Si(111) covered by 1 ML H (one per top Si atom), etch step (*Si)3SiH + H2O(g) + H2O(g) → (*Si)3Si(OH) + H2(g) + H2O(g) (H2O replacing H, with a second H2O as the proton's relay), lateral cell area of 1.15 nm²
functional: ωB97M-V//r2SCAN+rVV10
remark: r2SCAN+rVV10 missed its lab check on barriers
activation barrier (from the adsorbed state): 1.47 eV
transition-state energy (relative to the separated reactants): 0.99 eV
reverse barrier (from the adsorbed products): 1.85 eV
overall barrier (largest rise from any state to a later one, desorption included): 1.47 eV

OH-terminated α-cristobalite SiO<sub>2</sub>(101), 4.9 single SiOH/nm², reaction O-MoOCl3* + H2S → O-MoOCl2(SH)* + HCl (co-reactant's ligand exchange; following O-H* + MoOCl4 → O-MoOCl3* + HCl; the grafted Mo is bonded to one O of the surface), 1.63 nm² slab cell
functional: rev-vdW-DF2//r2SCAN+rVV10
remark: r2SCAN+rVV10 missed its lab check on barriers
activation barrier (from the adsorbed state): 0.50 eV
transition-state energy (relative to the separated reactants): 0.05 eV
reverse barrier (from the adsorbed products): 0.12 eV
overall barrier (largest rise from any state to a later one, desorption included): 0.67 eV

a-Al<sub>2</sub>O<sub>3</sub> with an OH site density of 7.2 sites/nm², reaction C3H9Si* + H2 → C3H10Si + H* at a full inhibitor layer of (dimethylamino)trimethylsilane (bound by SiMe3(NMe2) + H* → SiC3H9* + C2H7N; 2.7 per nm²), lateral cell area: 1.11 nm²
functional: ωB97M-V//r2SCAN+rVV10
remark: r2SCAN+rVV10 missed its lab check on layers' densities and losses; one patch of a glass that a learned potential made; the slab has a lower form
activation barrier (from the adsorbed state): 2.43 eV
transition-state energy (relative to the separated reactants): 2.31 eV
reaction energy (from the separated reactants to the adsorbed products): 1.07 eV
reaction energy (from the separated reactants to the separated products): 1.66 eV
reaction energy (from the separated reactants to the separated products, with the surface annealed): 1.51 eV
desorption energy of the gaseous product: 0.60 eV

F/Si<sub>0.5</sub>Ge<sub>0.5</sub>(100)-(2×1) at a coverage of one F on each dimer atom, etch step (*Ge)(*GeF)(*Si)SiF + HF(g) → (*GeF)(*Si)SiF2 + *GeH (HF breaking the Si-Ge back bond), reactant geometry at Si: r(Si–F) = 1.59, r(Si–Si) = 2.35, r(Si–Ge) = 2.39 and 2.47 Å, scissile bond 2.39 Å, A<sub>cell</sub> = 1.22 nm²
functional: RPBE//r2SCAN+rVV10
remark: r2SCAN+rVV10 missed its lab check on barriers; one random arrangement of the alloy
activation barrier (from the adsorbed state): 1.55 eV
transition-state energy (relative to the separated reactants): 1.41 eV
reverse barrier: 1.48 eV

bare TiN(100), reaction BuSH → SBu* + H* (by S-H scission, on the surface's metal atoms; BuSH = butanethiol), 1.16 nm² cell
functional: optB88-vdW//r2SCAN+rVV10
remark: r2SCAN+rVV10 missed its lab check on barriers; a structure isn't fully relaxed
activation barrier (from the adsorbed state): 0.70 eV
transition-state energy (relative to the separated reactants): -0.37 eV

clean (2×1)-reconstructed Si<sub>0.25</sub>Ge<sub>0.75</sub>(001), reaction SiH2Cl2(g) → SiHCl2* + H* (dissociative adsorption) at the two atoms of one dimer (bare Si and bare Si), 2.51 nm² slab cell
functional: rev-vdW-DF2//r2SCAN+rVV10
remark: r2SCAN+rVV10 missed its lab check on barriers; one random arrangement of the alloy
activation barrier (from the adsorbed state): 0.23 eV
transition-state energy (relative to the separated reactants): -0.12 eV
reverse barrier: 1.96 eV
overall barrier (largest rise from any state to a later one): 0.23 eV

a-InGaZnO<sub>4</sub> with an OH site density of 6.9 sites/nm², reaction BuSH → SBu* + H* (by S-H scission; BuSH = butanethiol), lateral cell area: 1.16 nm²
functional: optB88-vdW//r2SCAN+rVV10
remark: r2SCAN+rVV10 missed its lab check on barriers; a lower path may exist; one patch of a glass that a learned potential made; the slab has a lower form
activation barrier (from the adsorbed state): 0.44 eV
transition-state energy (relative to the separated reactants): -0.59 eV

amorphous HfO<sub>2</sub> surface bearing 6.7 OH groups per nm², reaction O-H* + AlMe2(OiPr) → O-AlMe(OiPr)* + CH4 (first ligand exchange), 1.19 nm² slab cell
functional: r2SCAN+rVV10
remark: this method missed its lab check on barriers; one patch of a glass that a learned potential made
activation barrier (from the adsorbed state): 0.73 eV
transition-state energy (relative to the separated reactants): -1.82 eV
reverse barrier (from the adsorbed products): 1.72 eV

amorphous Si3N4 with 4.3 NH2 and 4.3 NH per nm², reaction ethanedithiol → C2H5S2* + H* (by S-H scission, opening one of the surface's Si-N bonds; ethanedithiol = 1,2-ethanedithiol), 1.16 nm² cell
functional: r2SCAN+rVV10
remark: this method missed its lab check on barriers; a lower path may exist; its edge-sharing tetrahedra may be unusually reactive; one patch of a glass that a learned potential made; the slab has a lower form
activation barrier (from the adsorbed state): 0.57 eV
transition-state energy (relative to the separated reactants): -0.23 eV

amorphous WO<sub>3</sub> with an OH density of 4.1 nm⁻², as a model of native W oxide, reaction Hf(NMe2)4 → Hf(NMe2)3* + NMe2* (Hf(NMe2)4 = tetrakis(dimethylamido)hafnium), lateral cell area: 1.46 nm²
functional: optB88-vdW//r2SCAN+rVV10
remark: r2SCAN+rVV10 missed its lab check on barriers; a lower path may exist; one patch of a glass that a learned potential made
activation barrier (from the adsorbed state): 0.27 eV
transition-state energy (relative to the separated reactants): -1.77 eV